- Hf2Ta2Rh in I4/mmm: r2SCAN calculated band-gap energy (incl. SOC) 0.00 eV
- PdSbTe4 in P2/m: r2SCAN+rVV10 bulk elastic modulus 51 GPa